## SnGe2Si9 (P31m)
r2SCAN results
H_V (empirical estimate): 9.219 GPa
polycrystalline P-wave velocity: 7.111 km/s
polycrystalline shear wave velocity: 4.292 km/s
θ_D from elastic constants: 507.5 K

## NbMo3S7Se (P3m1), Sb substituting for S (site 6 of 7), 1 in 21
PBE+D3(BJ) results
unit-cell parameter a: 3.181 Å
lattice parameter c: 24.72 Å
average of the 3 shortest interatomic distances from the doping site: 2.940 Å
atomic volume change ΔΩ/Ω_0: 1.053 %